Relaxed structures from a DFT study of interstitial O near the interface of amorphous HfO2 on amorphous Al2O3

They can include metastable forms and reference structures, such as a clean host or a free molecule. Learned potentials proposed many of the starting structures, and made any amorphous part.

A periodic cell (Al52Hf40O159, charge -1, net moment 1 μB), relaxed in r2SCAN:
251
Lattice="11 0 0 0 11 0 0 0 23.3476" pbc="T T T"
Al 3.288 7.218 0.028
O 0.712 4.541 0.133
Hf 0.01 6.607 0.226
Hf 4.661 2.296 0.408
Hf 1.265 9.554 0.357
O 9.598 3.043 0.508
O 6.68 10.787 0.534
O 2.367 0.243 0.58
O 3.734 5.508 0.55
O 7.093 7.365 0.608
Hf 8.13 1.69 0.797
Hf 4.792 10.049 1.105
O 1.728 7.632 1.178
O 10.023 8.268 1.172
Hf 8.029 9.065 1.18
O 4.437 7.888 1.315
O 7.443 5.062 1.539
O 0.963 1.968 1.7
O 8.747 10.987 1.72
Hf 5.354 5.864 1.848
O 5.065 3.784 1.936
O 4.519 1.145 1.994
O 10.167 5.67 1.985
Hf 0.06 3.79 2.121
O 0.951 9.86 2.396
O 6.303 9.609 2.459
O 3.483 9.987 2.645
Hf 2.384 0.738 2.745
O 7.124 1.768 2.679
O 1.631 4.436 3.03
Hf 2.912 8.067 3.082
Hf 10.689 8.356 3.147
Hf 8.438 5.293 3.259
O 3.923 6.336 3.332
O 8.557 9.046 3.284
O 9.566 3.527 3.52
O 6.64 6.483 3.506
Hf 5.345 2.665 3.631
Hf 7.449 10.949 3.593
O 1.225 7.194 3.74
O 3.543 1.839 4.11
O 9.466 6.921 4.183
O 7.108 4.001 4.332
O 1.325 0.882 4.454
O 9.075 0.646 4.56
O 4.524 4.255 4.585
Hf 2.6 5.187 4.574
Hf 7.554 7.927 4.777
O 3.26 8.626 4.954
O 10.825 9.184 4.974
O 6.516 1.554 5.127
Hf 8.459 2.59 5.05
O 6.785 9.86 5.303
Hf 10.843 0.111 5.493
O 1.945 3.517 5.552
Hf 5.717 5.577 5.61
O 7.743 6.072 5.804
O 5.755 7.621 5.772
O 4.233 0.262 6.058
Hf 2.678 1.644 6.083
O 10.027 5.013 6.077
O 1.321 6.009 6.051
Hf 10.53 7.14 6.073
Hf 4.646 9.27 6.14
O 10.357 2.146 6.227
O 8.757 8.439 6.301
O 3.819 5.914 6.438
O 1.46 0.022 6.851
O 8.085 3.156 6.921
O 4.365 2.811 6.982
Hf 0.618 4.087 6.974
Hf 5.68 1.238 7.185
O 0.925 8.199 7.303
Hf 7.882 9.829 7.402
O 9.898 10.625 7.372
O 7.729 0.816 7.521
O 6.252 5.005 7.503
Hf 8.418 5.089 7.487
Hf 2.529 6.918 7.658
O 1.63 2.428 7.818
O 5.836 10.144 7.811
O 9.717 6.768 7.888
O 3.688 8.675 7.868
Hf 9.425 1.785 8.08
Hf 0.631 9.923 8.344
O 10.06 3.804 8.426
O 1.504 5.291 8.39
Hf 4.876 4.032 8.615
O 3.848 0.797 8.665
O 5.994 2.352 8.932
O 8.3 9.163 9.234
O 4.098 5.902 9.285
O 10.982 0.816 9.353
Hf 4.27 9.945 9.447
O 8.32 5.471 9.537
Hf 2.196 1.654 9.594
O 3.176 3.508 9.683
O 2.099 10.33 9.742
Hf 9.404 7.326 9.82
O 2.183 7.295 9.927
O 10.948 8.693 9.899
O 8.85 2.177 9.985
O 5.757 8.45 10.027
Hf 2.161 5.217 10.282
Hf 9.559 4.057 10.504
O 5.81 10.941 10.486
O 0.759 3.786 10.554
O 5.594 3.997 10.778
Hf 5.567 1.9 10.876
Hf 4.507 7.129 10.863
O 10.495 6.047 10.993
Hf 7.25 9.59 10.994
O 3.684 1.501 11.241
O 3.6 8.939 11.243
Hf 10.175 0.846 11.274
Hf 1.49 8.878 11.332
O 8.363 7.869 11.466
O 1.255 1.449 11.582
O 8.236 0.262 11.734
O 8.226 4.43 12.039
Al 6.497 4.758 12.04
O 3.186 5.939 12.01
O 6.118 6.497 12.013
O 10.133 2.695 12.108
O 10.956 10.11 12.087
Al 0.838 3.172 12.22
Al 2.714 1.212 12.719
O 6.452 2.081 12.687
Al 10.713 6.271 12.751
O 1.088 7.443 12.821
Al 7.464 7.339 12.948
O 6.825 9.096 12.957
O 0.598 4.767 13.099
O 2.103 10.461 13.197
Al 8.099 1.321 13.3
O 2.212 2.911 13.354
O 9.039 6.338 13.548
O 4.226 0.652 13.638
Al 2.714 6.609 13.622
O 9.795 0.72 13.672
O 6.555 4.601 13.836
Al 0.314 10.663 13.85
Al 8.343 4.536 13.955
O 3.504 8.197 13.999
Al 5.608 1.546 14.189
Al 3.551 10.02 14.239
O 8.602 2.8 14.283
O 7.004 0.467 14.506
O 4.341 5.876 14.488
Al 6.814 9.7 14.628
Al 1.49 4.08 14.666
O 6.728 7.307 14.72
O 0.835 1.196 14.877
Al 10.187 2.102 14.904
Al 4.872 7.543 15.015
Al 5.367 4.625 15.115
O 1.912 5.829 15.063
O 10.805 9.617 15.181
O 10.805 3.791 15.342
O 5.158 9.504 15.267
O 5.204 2.824 15.362
O 8.205 9.166 15.591
O 8.393 5.19 15.782
O 3.035 10.802 15.752
Al 8.187 7.285 15.866
Al 2.17 1.339 16.023
O 2.379 3.199 15.98
O 9.964 7.059 16.183
O 9.61 1.195 16.313
Al 9.296 10.397 16.331
Al 10.213 5.162 16.425
Al 0.041 8.436 16.471
O 4.325 7.372 16.687
Al 2.221 6.232 16.802
O 5.835 4.884 16.873
Al 4.335 10.304 16.967
Al 5.477 2.424 17.134
O 1.607 7.902 17.124
O 5.245 0.757 17.241
Al 7.622 4.647 17.329
O 7.225 2.837 17.36
O 0.687 5.482 17.354
O 7.364 7.17 17.478
Al 8.48 1.629 17.565
O 10.335 9.677 17.6
O 7.996 10.945 17.611
O 2.449 1.551 17.733
Al 2.512 3.388 17.776
Al 5.628 7.649 17.812
O 9.547 4.354 17.92
O 3.172 5.189 17.886
O 5.538 9.37 18.017
O 2.935 10.064 18.149
O 4.378 3.177 18.397
Al 4.886 5.001 18.446
Al 2.126 8.641 18.656
Al 6.901 10.211 18.739
O 1.148 3.544 18.958
Al 0.126 5.048 19.043
O 9.119 2.033 19.13
O 7.599 5.114 19.074
Al 2.674 0.502 19.218
O 5.343 6.603 19.172
Al 10.702 10.361 19.195
Al 7.993 6.951 19.287
O 0.846 0.628 19.546
O 9.724 6.848 19.481
Al 8.798 3.82 19.585
O 7.634 8.812 19.551
O 0.68 8.97 19.634
O 3.067 7.913 19.92
O 1.113 6.252 19.955
O 6.71 0.426 20.089
Al 0.995 2.3 20.209
O 5.336 4.455 20.249
O 2.748 1.99 20.275
O 9.442 10.723 20.337
Al 3.965 3.228 20.38
Al 10.993 7.553 20.434
O 3.779 10.627 20.443
Al 8.283 1.254 20.541
O 10.234 4.235 20.544
Al 2.679 6.327 20.787
O 7.838 3.024 20.874
Al 5.701 6.093 20.987
O 2.977 4.549 21.132
O 7.271 6.95 21.057
Al 3.966 8.903 21.141
Al 5.24 0.313 21.203
Al 7.254 8.699 21.287
O 5.081 2.257 21.372
O 5.662 9.396 21.523
Al 6.389 3.483 21.659
O 4.316 6.986 21.716
O 0.46 2.431 21.91
O 0.021 8.097 22.129
Al 9.597 10.54 22.079
O 8.582 0.968 22.283
Al 10.316 3.876 22.369
O 6.349 5.093 22.421
O 1.924 6.38 22.428
O 8.451 9.255 22.46
O 9.408 5.569 22.713
O 3.062 8.98 22.732
O 4.76 0.398 22.906
Al 2.483 4.614 22.914
O 0.102 10.938 22.856
Al 1.309 1.589 23.302
O 6.595 2.665 23.291
O 2.796 2.856 23.25
Al 7.734 5.834 23.275

A periodic cell (Al52Hf40O159, charge -1, net moment 1 μB), relaxed in r2SCAN:
251
Lattice="11 0 0 0 11 0 0 0 23.3476" pbc="T T T"
Al 3.304 7.158 0.034
O 6.579 2.917 0.057
O 0.723 4.514 0.157
Hf 0.034 6.553 0.209
Hf 4.676 2.3 0.439
Hf 1.198 9.457 0.395
O 9.59 3.089 0.512
O 3.734 5.443 0.543
O 7.263 7.428 0.456
Hf 8.085 1.736 0.65
O 2.361 0.133 0.692
Hf 8.136 9.089 0.992
O 10.15 8.341 1.104
Hf 4.51 9.975 1.06
O 1.756 7.551 1.181
O 4.414 7.827 1.358
O 8.714 0.038 1.562
O 7.387 5.149 1.598
O 0.943 1.94 1.702
O 6.354 9.888 1.77
Hf 5.256 5.781 1.924
O 4.992 3.772 2.01
O 10.152 5.708 2.013
O 4.421 1.18 2.062
Hf 0.003 3.769 2.125
O 0.976 9.738 2.453
O 7.04 1.749 2.594
Hf 2.347 0.729 2.794
O 3.497 9.95 2.779
O 1.574 4.392 3.058
Hf 2.804 8.041 3.116
Hf 10.603 8.27 3.137
O 8.429 8.994 3.121
Hf 8.375 5.284 3.332
O 3.81 6.304 3.346
Hf 7.404 10.908 3.347
O 9.509 3.527 3.547
O 6.508 6.462 3.559
Hf 5.266 2.619 3.671
O 1.123 7.134 3.746
O 3.447 1.85 4.171
O 9.369 6.948 4.211
O 7.055 3.966 4.33
O 8.947 0.564 4.519
O 1.23 0.854 4.464
O 4.472 4.247 4.606
Hf 2.539 5.159 4.591
Hf 7.422 7.948 4.725
O 6.326 9.757 4.693
Hf 8.376 2.523 5.049
O 3.142 8.487 5.031
O 10.732 9.141 4.962
O 6.435 1.575 5.176
Hf 10.741 0.086 5.491
O 1.863 3.516 5.586
Hf 5.675 5.569 5.637
O 7.71 6.051 5.763
O 5.729 7.604 5.895
Hf 4.608 9.292 6.011
O 4.147 0.27 6.082
Hf 2.595 1.638 6.114
O 10.031 5.095 6.141
O 1.302 6.054 6.071
Hf 10.509 7.188 6.087
O 10.268 2.083 6.192
O 8.538 8.624 6.216
O 3.789 5.849 6.5
O 1.395 0.022 6.844
O 8.084 3.183 6.909
O 4.306 2.819 6.996
Hf 0.612 4.146 7.032
Hf 5.631 1.249 7.176
O 0.89 8.219 7.321
O 9.882 10.619 7.42
O 7.707 0.827 7.523
O 6.252 5.012 7.525
Hf 8.391 5.122 7.484
Hf 7.896 9.838 7.588
Hf 2.539 6.967 7.653
O 5.854 10.126 7.674
O 3.678 8.711 7.848
O 1.574 2.442 7.854
O 9.562 6.945 7.857
Hf 9.405 1.803 8.081
O 10.046 3.812 8.427
O 1.469 5.361 8.422
Hf 0.628 9.941 8.374
Hf 4.843 4.045 8.601
O 3.84 0.8 8.663
O 5.974 2.376 8.912
O 4.095 5.912 9.299
O 10.975 0.825 9.375
O 8.381 9.247 9.376
Hf 4.266 9.942 9.416
O 8.359 5.491 9.543
Hf 2.196 1.668 9.619
O 3.163 3.527 9.697
O 2.108 10.35 9.756
O 2.223 7.331 9.947
Hf 9.418 7.337 9.866
O 10.98 8.682 9.926
O 8.835 2.188 9.998
O 5.782 8.463 10.005
Hf 2.164 5.248 10.302
O 5.852 10.961 10.403
Hf 9.569 4.059 10.514
O 0.766 3.797 10.558
O 5.604 4 10.783
Hf 5.595 1.913 10.868
Hf 4.522 7.148 10.859
O 10.522 6.054 11.007
Hf 7.231 9.612 11.062
O 3.715 1.505 11.248
O 3.639 8.974 11.237
Hf 10.176 0.851 11.291
Hf 1.521 8.897 11.355
O 8.364 7.875 11.494
O 1.274 1.459 11.593
O 8.236 0.275 11.768
O 8.238 4.44 12.04
Al 6.505 4.764 12.045
O 3.206 5.953 12.011
O 6.128 6.505 12.015
O 10.15 2.705 12.114
O 10.97 10.123 12.09
Al 0.858 3.186 12.227
Al 2.737 1.221 12.729
O 6.459 2.081 12.696
Al 10.739 6.279 12.768
O 1.111 7.452 12.833
Al 7.471 7.332 12.97
O 6.815 9.097 12.991
O 0.628 4.778 13.105
O 2.127 10.455 13.184
Al 8.114 1.336 13.323
O 2.239 2.923 13.355
O 9.062 6.342 13.555
Al 2.74 6.606 13.63
O 4.231 0.656 13.666
O 9.82 0.731 13.677
O 6.58 4.611 13.839
Al 0.342 10.67 13.85
Al 8.366 4.544 13.96
O 3.527 8.197 13.993
Al 5.618 1.552 14.204
Al 3.564 10.015 14.248
O 8.629 2.81 14.291
O 7.021 0.477 14.52
O 4.367 5.881 14.478
Al 1.528 4.073 14.682
O 6.751 7.296 14.73
Al 6.834 9.714 14.658
O 0.878 1.193 14.872
Al 10.225 2.111 14.903
Al 4.894 7.545 15.014
Al 5.392 4.635 15.12
O 1.95 5.822 15.072
O 10.841 9.607 15.162
O 10.839 3.795 15.342
O 5.174 9.499 15.268
O 5.219 2.841 15.358
O 8.243 9.163 15.577
O 8.43 5.198 15.776
O 3.03 10.759 15.772
Al 8.227 7.281 15.858
O 2.401 3.177 15.998
Al 2.198 1.318 16.051
O 10.008 7.061 16.178
O 9.667 1.2 16.31
Al 9.336 10.399 16.317
Al 10.255 5.17 16.43
Al 0.092 8.436 16.46
O 4.34 7.365 16.683
Al 2.272 6.226 16.813
O 5.864 4.898 16.868
Al 4.364 10.293 16.967
Al 5.511 2.419 17.125
O 1.654 7.901 17.131
O 5.28 0.751 17.174
O 7.258 2.842 17.318
Al 7.65 4.65 17.313
O 0.733 5.476 17.355
Al 8.514 1.64 17.54
O 7.394 7.171 17.464
O 10.394 9.689 17.572
O 8.028 10.956 17.564
O 2.522 1.526 17.758
Al 2.566 3.365 17.796
Al 5.655 7.643 17.802
O 9.584 4.375 17.92
O 3.214 5.167 17.892
O 5.585 9.366 17.987
O 3.01 10.052 18.198
O 4.442 3.164 18.406
Al 4.928 4.989 18.457
Al 2.174 8.633 18.669
Al 6.939 10.229 18.706
O 1.187 3.519 18.964
Al 0.166 5.025 19.038
O 7.614 5.122 19.048
O 9.137 2.078 19.099
O 5.344 6.609 19.164
Al 10.78 10.369 19.156
Al 2.797 0.487 19.278
Al 8.039 6.966 19.253
O 9.767 6.841 19.463
O 7.684 8.838 19.507
O 0.942 0.601 19.578
Al 8.81 3.846 19.586
O 0.712 8.957 19.619
O 1.161 6.236 19.942
O 6.77 0.438 20.038
O 3.09 7.931 19.968
Al 1.07 2.279 20.223
O 9.491 10.75 20.239
O 2.818 1.985 20.297
O 5.358 4.47 20.263
Al 4.03 3.212 20.424
Al 0.039 7.537 20.415
Al 8.314 1.292 20.489
O 10.256 4.231 20.548
O 3.945 10.653 20.507
Al 2.719 6.311 20.797
O 7.815 3.047 20.856
Al 5.742 6.13 20.972
O 7.316 6.973 20.974
O 2.999 4.519 21.145
Al 7.326 8.707 21.243
Al 4.022 8.928 21.164
Al 5.489 0.283 21.394
O 5.124 2.287 21.487
O 5.728 9.335 21.598
Al 6.404 3.546 21.696
O 4.331 6.967 21.735
O 0.529 2.431 21.922
Al 9.731 10.626 21.963
O 0.088 8.06 22.119
O 8.922 1.162 22.173
O 8.572 9.349 22.338
Al 10.343 3.839 22.358
O 6.396 5.176 22.397
O 1.938 6.335 22.427
O 9.431 5.545 22.718
O 6.881 0.429 22.755
O 3.101 8.966 22.797
O 0.226 10.926 22.794
Al 2.481 4.557 22.907
O 4.682 0.39 23.015
Al 1.343 1.524 23.315
O 2.805 2.802 23.279
Al 7.765 5.819 23.313
